Calculated properties

hybrid DFT (HSE06) run on amorphous Y₀.₃₆Si₀.₃₅Al₀.₂₉OxNy (N/(N+O) = 0.25) (remark: a learned potential made the glass) finished: theoretical gap with tail states = 4.41 eV
DFT (r2SCAN) run on amorphous Si₀.₇₈Al₀.₂₂O₁.₈₉ (remark: a learned potential made the glass) finished: theoretical gap with tail states = 5.20 eV